{"formula": "TiMnPd6", "sg": "P4/mmm", "case": "at 10 GPa", "xc": "HSE06", "calculated energy band gap [eV]": 0.0}
{"formula": "MnRhCoAl", "sg": "P4₂/mmc", "xc": "MACE-MPA-0 (machine-learned potential)", "mean atomic volume [Å³/atom]": 13}